Simulation summary

r²SCAN gives ordered In0.75Ga0.25P (space group P-43m, No. 215) an electron Frohlich coupling of 0.125, an electron polaron binding of 5.4 meV, an electron polaron mass of 0.093 m_e, a hole Frohlich coupling of 0.297, a hole polaron binding of 13 meV and a hole polaron mass of 0.58 m_e. r2SCAN+rVV10 gives PdGeS3 (space group C2/m, No. 12) a nearest neighbours (Ge–S) of 2.23 Å and a nearest neighbours (Pd–S) of 2.33 Å. r²SCAN gives Ca4N2S (space group Cmcm) an electron Frohlich coupling of 1.49, an electron polaron binding of 74 meV, an electron polaron mass of 0.63 m_e, a hole Frohlich coupling of 2.81, a hole polaron binding of 141 meV and a hole polaron mass of 3.2 m_e. r2SCAN+rVV10 predicts that SrLaCuTe2Se (space group Cmcm, No. 63) has a mean phonon frequency (Sr) of 94 cm-1, a mean phonon frequency (La) of 111 cm-1, a mean phonon frequency (Cu) of 96 cm-1, a mean phonon frequency (Te) of 101 cm-1 and a mean phonon frequency (Se) of 132 cm-1.